First-principles data

Task: estimate the HSE06@PBE result for a 2D sheet of InGaSeTe (space group R3m) (2 ML).
Answer: calculated band gap 1.61 eV

Q: What does PBEsol give for the (100) surface of CaNi2P2 (space group I4/mmm) (3.9 Å film)?
A: The calculated band gap is 0.00 eV.

Task: estimate the GW (G0W0@PBE) result for RbMgH3 (space group Pm-3m).
Answer: calculated band gap 4.34 eV

Q: What does r2SCAN give for the (010) surface of PdNiSi2 (space group P21/m) (3.4 Å film)?
A: The calculated band gap is 0.00 eV.